Calculated properties

NaLiO2 [P-6m2] | LDA | lowest optical phonon at the zone centre (negative if imaginary) 163.9 cm⁻¹
HgZn4Te5 [I-4m2] | Stillinger-Weber (force field) | lowest optical phonon at the zone centre (negative if imaginary) 35.97 cm⁻¹
HgZn3Se2Te2 [P3m1] | r²SCAN | lowest optical phonon at the zone centre (negative if imaginary) 20.94 cm⁻¹
cinnabar-type HgSe [P3221] | r2SCAN+D3(BJ) | lowest optical phonon at the zone centre (negative if imaginary) 29.97 cm⁻¹